With r2SCAN+rVV10, we obtain for NaHfSeS (R-3m) a density ρ of 6.36 g/cm3, a formation energy ΔEcp relative to the most competing phases of 68 meV atom⁻¹, a cohesion energy of 4.96 eV atom⁻¹ and a density of states at the Fermi level of 0.34 per eV per atom.

Measurements on LaSI (orthorhombic, Pbca) find a density of 5.18 g/cm³ (X-ray density). With r2SCAN+D4, we obtain for LaSI (Pmmn) a density ρ of 4.15 g/cm3 and a formation energy ΔEcp relative to the most competing phases of 68 meV atom⁻¹.